| formula | space group | theory | result |
|---|---|---|---|
| KNaCu₂Se₂ | P3̄m1 | PET-OMAD-S (machine-learned potential) | volume 21.5 Å³/atom |
| TaNbCr4 | F-43m | OFR2 | average DOS within approximately ±0.4 eV of the Fermi level 1.043 states/eV per atom |
| InVO₄ (indium orthovanadate) | I4₁/a | MS0 | optical transition energy (median) 6.261 eV |
| Hf₃Al | Pmmn | r²SCAN | average DOS within approximately ±0.4 eV of the Fermi level 0.724 states/eV per atom |